First-principles data

Crystal	Symmetry	Functional	DOS at E_F [per eV per atom]
CuRhNb2	P4/mmm	DFT (r2SCAN)	0.71
Ga3Ir4TiLa2	P-4m2	DFT (r2SCAN)	0.52
HgEu3O	Pm-3m	r2SCAN+rVV10	1.26
Al4Tb	Imma	DFT (r2SCAN)	0.25
Pt2RhSc4	R-3m	DFT (r2SCAN)	0.37
GaNiSrGe2	I-4m2	DFT (r2SCAN)	0.31
GaRu3Y2	P63/mmc	DFT (r2SCAN)	0.57
In3AuMg6	P21/m	DFT (r2SCAN)	0.35
IrRuScY	F-43m	DFT (r2SCAN)	0.44
Zr2Hf2C3	C2/m	DFT (r2SCAN)	0.32
Zn2Ta3N	P4132	DFT (r2SCAN)	0.16
Co5Pt4	I4/mmm	DFT (r2SCAN)	0.56
Y2Co3Ga	P63/mmc	DFT (r2SCAN)	0.47
In7Pd3	Im-3m	DFT (r2SCAN)	0.17
Ca3Mg2Pd4	C2/m	DFT (r2SCAN)	0.42
Sc4C7	P21/c	DFT (r2SCAN)	0.030
Ba3LaAl8	R3m	DFT (r2SCAN)	0.39
Au5Cs8I	I-4	DFT (r2SCAN)	0.84
Ca3Cu	P4/mmm	DFT (r2SCAN)	0.93
ZnPt5Mg2Si2	P4/mbm	DFT (r2SCAN)	0.41
ScRuGe	Pnma	DFT (r2SCAN)	0.86
U3AcCs2O12	R-3m	DFT (r2SCAN)	0.52
CrCu3Se4	I-42m	DFT (r2SCAN)	0.47
AlRuNiZr	F-43m	DFT (r2SCAN)	0.56